trigonal SrRh2Se6 in P-31m was studied in MACE-MPA-0 (machine-learned potential), where its elastic constant C44 equals 17.56 GPa, its Poisson's ratio (Hill average) equals 0.356, its longitudinal speed of sound in a polycrystal equals 3.686 km/s, its transverse speed of sound in a polycrystal equals 1.742 km/s and its elastic Debye temperature equals 201.9 K.